DFT results

crystal & case & functional & remark & lasting energy change (of the relaxed slab holding the O and whatever left it, at rest, over the untouched slab and the free projectile) [eV] \\
\hline
a-Si$_{3}$N$_{4}$ with F and NH (rearranged structure) & one impact of a neutral 5 eV O atom, impinging normally, impact parameters 1.77 Å (H, 0.7 Å above the top) and 1.30 Å (N, at the top), slab 0 K & PBEsol on r²SCAN geometries & not checked against measurements; one trajectory, not a mean; a learned potential made the glass & -1.87 \\